r2SCAN+rVV10 gives RbK2Tl2Cl5 (rubidium potassium thallium chloride) in #71 an electron effective mass me* along the a direction of 0.50 m0 and an electron effective mass me* along the b direction of 1.6 m0. r2SCAN+rVV10 gives C22H36CuN6O12 in #2 an electron effective mass me* along the b direction of 8.0 m0.